Computed values

hydroxylated wurtzite ZnO(0001) with a bridging OH density of 5.6 × 10¹⁴ cm⁻², surface Zn atom (bonded to 3 O, and to C of the adsorbate; 1.0 Å below the adsorbate-free surface's top heavy atom) beside reacted ZnEt2 (split into C2H5Zn (on O) and C2H5 (on Zn)), coverage 0.92 per nm²
functional: PBEsol ΔSCF on r2SCAN+rVV10 geometries
remark: its lab check passed, but had no case like this; the slab has an unscreened polarization field; the slab's own field lowers the top's lines by roughly 0.2 eV against the substrate's; its calibration, in a metal, may not carry over; other products may be lower
core-level Zn 2p3/2 binding energy (from the vacuum level of the adsorbate-free surface, calibrated to one measured line): 1024.02 eV

amorphous InGaZnO4 with 6.9 OH per nm², surface Zn atom (bonded to 5 O; 3.2 Å below the adsorbate-free surface's top heavy atom) beside the adsorbed product of the step O-H* + O-AlMeCl* → (O)2AlCl* + CH4 (earlier: AlMe2Cl monomer binds at O-H and loses Me as CH4), coverage 0.86 per nm²
functional: r2SCAN ΔSCF on r2SCAN+rVV10 geometries
remark: its lab check passed, but had no case like this; one small patch, and a learned potential made the glass; the surface is metastable, as it has a lower form; its calibration, in a metal, may not carry over; the product may have lower forms
core-level Zn 2p3/2 binding energy (from the vacuum level of the adsorbate-free surface, calibrated to one measured line): 1026.06 eV